Crystal	Symmetry	Case	Method	Remark	Result	observed
BeCsSb	P-6m2	-	DFT (PBEsol)	-	Debye temperature from elastic constants 227.3 K	-
Mn3VGe2C2	P3m1	-	DFT (PBEsol)	without LO-TO splitting	ω_max(Γ) 680 cm-1	-
Mo2WNbSe8	Pmm2	-	GFN1-xTB (tight binding)	-	calculated bandgap energy 0.00 eV	-
Cu2ZnGeSeS2Te	Cm	-	r2SCAN meta-GGA	-	highest Gamma-point phonon wavenumber of the calculated cell 319.0 cm-1; Cu2ZnGeS3Te–Cu2ZnGeSe3Te mixing energy (Cm endmembers as reference) 9.008 meV/atom	-
Au9Pt2Ni	C2/m	-	PET-OMat-S (machine-learned potential)	-	speed of sound (shear waves, polycrystal) 1.004 km s⁻¹; Debye temperature from elastic constants 132.5 K	-
AlSrO3	Pm-3m	-	PET-OMat-S (machine-learned potential)	-	volume 11.3 Å3/atom	-
Li2O	Fm-3m	+1.6% biaxial strain in the (110) plane	r2SCAN meta-GGA	-	calculated E_g (direct) 5.957 eV	-
tin nitride	R-3m	-	TASK	-	calculated E_g (direct) 0.831 eV	Sn3N4 (γ, spinel, Fd-3m): band gap 1.55 eV
InV2Hf3	Cmmm	-	DFT (PBEsol)	-	bulk modulus 117 GPa	-
HgAuAgSiSeTe3	P1	-	HSEsol	-	calculated E_g (direct) 0.615 eV	-
Pd2K4Te3Se	Cm	-	HSE06 hybrid DFT	doubtful: it includes the strain energy of another functional's geometry	K2PdSe2–K2PdTe2 mixing energy (Immm endmembers as reference) 9.451 meV/atom	-
ZnAuZr	P63/mmc	-	r2SCAN meta-GGA	-	ρλ figure of merit for c-axis transport 5.501 10⁻¹⁶ Ω m²	-
BaCaBeSb2	Cmc21	-0.8% biaxial strain in the (100) plane	MGGAC	-	calculated E_g (direct) 0.861 eV	-
Au3V	Pm-3m	-	SevenNet-l3i5 (machine-learned potential)	-	bulk modulus 117 GPa	-
InAl3N3P	Amm2	-	DFT (PBEsol)	-	mass density 4.079 g/cm^3; nearest-neighbor distance averaged over all atoms 2.026 angstrom; cell parameter a 3.289 angstrom; b lattice parameter 6.989 angstrom; cell length c 9.520 angstrom; ⟨d_NN⟩ (In site, 4-fold coordination) 2.251 angstrom	-
RhSrSi	P4/nmm	fixed SrCoSi cell	DFT (PBEsol)	-	average DOS within approximately ±0.2 eV of the Fermi level 0.463 states/eV per atom	-